Calculated properties

PBEsol gives A15 trichromium silicide a net magnetization of 0.00 Bohr magnetons per atom.